First-principles data

compound  symmetry  case  method  remark  result
gas-phase reaction OsCp2 + HF → OsCpF + CpH  -  -  PBE0-D3(BJ)  not checked against measurements; the saddle lies below the separated products; the barrier from the reactants' complex may be much higher  one-step enthalpic barrier at 298 K, measured from the isolated reactants 188.3 kJ/mol; entropy of activation at 298 K and 1 bar (elementary step, from separated reactants) -116 J/(mol K)
the reaction Al(CH3)ClF* → Al(CH3)Cl* + F* on Al-terminated RuAl(100)  -  -  rev-vdW-DF2  -  stretched Al-F bond length in the TS geometry (bond breaking) 3.29 angstrom; absolute value of the transition-state imaginary frequency, frozen slab 104 cm-1; q_Bader(ads) at the TS -0.60 e; zero-point energy contribution to the forward activation barrier -0.03 eV
rutile TiO2  P42/mnm, tetragonal  interstitial cobalt  DD-RSH-CAM  -  r_min(Co–O), charge state q = +4 1.78 angstrom; r_min(Co–O), charge state q = +3 1.80 angstrom; r_min(Co–O), charge state q = +2 1.88 angstrom; r_min(Co–O), charge state q = +1 1.90 angstrom
an O vacancy with added H near the interface of amorphous Al2O3 on bixbyite In2O3(001)  -  5.2 Å into the amorphous Al2O3 from interface 1  TASK  one site in one model; shallow levels aren't counted; the passivant doesn't stay bonded at the defect; includes a wider rearrangement of the stack  equilibrium charge state at any Fermi energy within the band gap of bixbyite-phase In2O3 3 e
C6* chain formation from the C6* ring on ruthenium (0001)  -  chain-C6: a chain of bare carbon atoms, ring-C6: a ring of bare carbon atoms  harmonic transition-state theory on rev-vdW-DF2  this method missed its lab check on barriers  log10 of the forward rate constant in s⁻¹ at 200 °C 5.5; log10 of the forward rate constant in s⁻¹ at 300 °C 6.9; log10 of the forward rate constant in s⁻¹ at 400 °C 8.0; decadic logarithm of the backward rate coefficient in s⁻¹ at 300 °C 0.1
CuAl2  I4/mcm, tetragonal  carbon trapped by the aluminum vacancy, C next to 4 Al  r2SCAN meta-GGA  rough, from a coarse k-mesh  V_rel 3.9 Å^3
α-quartz SiO2  P3221, trigonal  fluorine-hydrogen pair (F_O–H_i), charge +1, spin 1/2, about C1 symmetry, nucleus: O with 2 Si at 1.61 to 1.62 Å, 2.32 Å from the atom with the most spin  PBEsol on HSE06 geometries  this charge is never the stable one  isotropic hyperfine parameter a for ¹⁷O -13.8 MHz; electron–nuclear dipolar coupling constant T for ¹⁷O (A∥ = A_iso + 2T) -4.95 MHz; eQV_zz/h at the ¹⁷O nucleus -5.02 MHz; Voronoi spin population of the atom 0.028 electrons
surface reaction Al(N(CH3)2)F(ads) → AlF(ads) + N(CH3)2(ads) on aluminum-terminated Al3Ti(110)  -  -  r²SCAN+rVV10//rev-vdW-DF2  the same calculation in rev-vdW-DF2 missed its lab check  forward barrier E_a,fwd, referenced to the adsorbed reactant 1.02 eV